Simulation summary

Crystal & Space group & Case & Functional & Remark & Result \\
\hline
chalcopyrite AgAlTe$_{2}$ & - & phosphorus at the tellurium position, substitution level 1/16 & HSE06 & doubtful: it includes the strain energy of another functional's geometry & ΔE$_{sub}$ 1.6 eV \\
CoGeLaN(100) & P4/nmm & thickness t = 9.6 Å & MACE-MPA-0 (machine-learned potential) & - & E$_{surf}$ 1.4 J/m^2 \\